First-principles data

Formula & Space group & Method & Density of states N(E) averaged over approximately E_F ± 0.2 eV [states/eV per atom] \\
\hline
Y2ZrP3 & I4/mmm & r²SCAN & 0.252 \\